Simulation summary

| Formula | System | Method | Remark | Binding energy (positive if bound) relative to interstitial H 5.7 Å into the amorphous Si3N4 (Fermi level at the VBM of Al0.25Ga0.75N) [eV] |
|---|---|---|---|---|
| N dangling bond plus added H (two Si back-bonds) near the Si3N4/Al0.25Ga0.75N polar-face interfaces | 5.3 Å into the a-Si3N4 layer from interface 1 with the (0001) metal face of Al0.25Ga0.75N | HSE06 | one site in one model; a lower structure may be missing; a form with H as a separate proton is probably lower; not checked against measurements | -1.92 |